According to PBEsol, a neutral B vacancy in Mg3B2O6 (Pnnm) (44-atom cell, from the pure elements) has a formation energy of 10.57 eV.
According to PBEsol, a neutral germanium vacancy (site 7 of 7) in CGe₇ (P3m1, trigonal) (in the carbon-rich limit, using a cell of 32 atoms) (remark: doubtful) has a formation energy of 1.97 eV.
According to PBE, neutral interstitial oxygen in ordered KTa₀.₅Nb₀.₅O₃ (Fm3̄m, cubic) (30-atom simulation cell, with respect to the elemental phases) has a formation energy of 4.58 eV.
At the PBE level, a neutral O vacancy (next to 1 P) in NbPO5 (P4/nmm) (28-atom cell, from the pure elements) shows a formation energy of 4.41 eV.
At the r2SCAN level, a neutral Hf vacancy (site 1 of 4) in Hf2CN (P2/m) (24-atom cell, from the pure elements) shows a formation energy of 5.10 eV.
According to MACE-MPA-0 (machine-learned potential), a neutral O vacancy (site 4 of 8) in MgZnAl4O8 (Cm) (28-atom cell, from the pure elements) has a formation energy of 4.73 eV.
At the PBEsol level, a neutral aluminum vacancy in In₂AlSb₃ (indium aluminum antimonide) (P3m1, trigonal) (24-atom simulation cell, with respect to the elemental phases) (remark: doubtful) shows a formation energy of 1.99 eV.
According to LDA, a neutral cadmium vacancy (site 2 of 2) in ordered Cd₀.₅Zn₀.₅S₀.₇₅Se₀.₂₅ (P3m1, trigonal) (32-atom simulation cell, with respect to the elemental phases) (remark: doubtful: it includes the strain energy of another functional's geometry) has a formation energy of 3.98 eV.
According to LDA, a neutral nitrogen vacancy in In₂NP (P3m1, trigonal) (36-atom simulation cell, with respect to the elemental phases) (remark: doubtful: it includes the strain energy of another functional's geometry) has a formation energy of 1.20 eV.
At the LDA level, a neutral silicon vacancy (site 5 of 9) in ordered Ge₀.₁Si₀.₉ (Cm, monoclinic) (in the silicon-rich limit, using a cell of 30 atoms) (remark: doubtful: it includes the strain energy of another functional's geometry) shows a formation energy of 3.58 eV.
According to MACE-MPA-0 (machine-learned potential), a neutral arsenic vacancy (site 2 of 2) in Pd₂As (palladium arsenide) (P31m, trigonal) (in the arsenic-rich limit, using a cell of 27 atoms) has a formation energy of 1.08 eV.
At the LDA level, a neutral silicon vacancy (site 3 of 7) in Ge₃Si₇VW₄ (Cm, monoclinic) (30-atom simulation cell, with respect to the elemental phases) (remark: doubtful: it includes the strain energy of another functional's geometry) shows a formation energy of 2.82 eV.
According to vdW-DF-cx, neutral interstitial titanium in 1T-S₂Ti (+1.5% biaxial (0001) strain, 27-atom supercell, S-rich conditions) (remark: doubtful: it includes the strain energy of another functional's geometry) has a formation energy of 1.90 eV.
According to PBE, a neutral As-on-Bi antisite in Ga2AsBi (P-4m2) (32-atom cell, from the pure elements) has a formation energy of -0.72 eV.
At the PET-OMat-S (machine-learned potential) level, a neutral As-on-Mo antisite in WMoP3As (Cm) (36-atom cell, from the pure elements) shows a formation energy of 3.34 eV.
At the PET-OMat-S (machine-learned potential) level, a neutral Ti-on-Nb antisite in Ti4NbN5 (R-3m) (40-atom cell, from the pure elements) shows a formation energy of -1.59 eV.
According to LDA, neutral zinc on the scandium site in ScZnInO₄ (scandium zinc indium oxide) (R3m, rhombohedral) (28-atom simulation cell, with respect to the elemental phases) (remark: doubtful: it includes the strain energy of another functional's geometry) has a formation energy of 6.73 eV.
According to PET-OMAD-S (machine-learned potential), a neutral carbon vacancy (next to 6 Zr) in ordered Hf₀.₂₅Zr₀.₇₅C (P4/mmm, tetragonal) (32-atom simulation cell, with respect to the elemental phases) has a formation energy of 1.35 eV.
According to r2SCAN, a neutral tellurium vacancy (site 3 of 4) in ordered Mo₀.₅W₀.₅Te₂ (P1̄, triclinic) (24-atom simulation cell, with respect to the elemental phases) (remark: doubtful: it includes the strain energy of another functional's geometry) has a formation energy of 3.16 eV.
At the PET-OMAD-S (machine-learned potential) level, neutral mercury on the sulfur site in ordered Cd₀.₅Hg₀.₅S₀.₅Se₀.₅ (R3m, rhombohedral) (28-atom simulation cell, with respect to the elemental phases) shows a formation energy of 2.58 eV.
At the r2SCAN+D3(BJ) level, a neutral Ti-on-Te antisite (next to 3 Ti) in HfTiSe2Te2 (P3m1) (24-atom cell, from the pure elements) shows a formation energy of 3.30 eV.
According to PET-OMat-S (machine-learned potential), a neutral Se vacancy (site 3 of 3) in Mo4S5Se3 (P3m1) (36-atom cell, from the pure elements) (remark: doubtful: it includes the strain energy of another functional's geometry) has a formation energy of 2.35 eV.
At the optB86b-vdW level, neutral nitrogen at an interstitial site in B2 AlNi (Pm3̄m, cubic) (in the aluminum-rich limit, using a cell of 32 atoms) (remark: doubtful: it includes the strain energy of another functional's geometry) shows a formation energy of 1.52 eV.
According to LDA, neutral boron at an interstitial site in 2H-CrSe₂ (+1% biaxial (0001) strain, 24-atom supercell, Se-rich conditions) (remark: doubtful: it includes the strain energy of another functional's geometry) has a formation energy of 1.56 eV.
At the PW91 level, neutral mercury on the selenium site in Cd₂HgSeTe₂ (P3m1, trigonal) (24-atom simulation cell, with respect to the elemental phases) (remark: doubtful: it includes the strain energy of another functional's geometry) shows a formation energy of 2.95 eV.
At the PBEsol level, a neutral O vacancy (site 1 of 5) in Y2HfSiO7 (Cm) (33-atom cell, from the pure elements) shows a formation energy of 6.72 eV.
According to LDA, a neutral Li interstitial in Y2ScAlO6 (P-6m2) (30-atom cell, from the pure elements) (remark: doubtful: it includes the strain energy of another functional's geometry) has a formation energy of 0.97 eV.
According to PBEsol, a neutral Pt-on-Ti antisite in Ti2PtAu (P4/mmm) (32-atom cell, from the pure elements) has a formation energy of 0.09 eV.
At the PBEsol level, a neutral nitrogen vacancy (site 2 of 3) in ordered Sc₀.₈In₀.₂N (R3̄m, rhombohedral) (30-atom simulation cell, with respect to the elemental phases) shows a formation energy of 1.79 eV.
According to MACE-MPA-0 (machine-learned potential), a neutral silicon vacancy in ordered Ge₀.₇₅Si₀.₂₅ (P4̄m2, tetragonal) (in the germanium-rich limit, using a cell of 32 atoms) has a formation energy of 1.91 eV.
At the r2SCAN level, neutral copper at an interstitial site in ordered Hf₀.₂₅Zr₀.₇₅O₂ (P4̄2m, tetragonal) (24-atom simulation cell, with respect to the elemental phases) (remark: doubtful: it includes the strain energy of another functional's geometry) shows a formation energy of 6.10 eV.
According to SevenNet-0 (machine-learned potential), a neutral arsenic vacancy in NaCuAs (sodium copper arsenide) (P6₃/mmc, hexagonal) (24-atom simulation cell, with respect to the elemental phases) (remark: doubtful: the cell, or its vacuum, may be too small for this result) has a formation energy of 1.41 eV.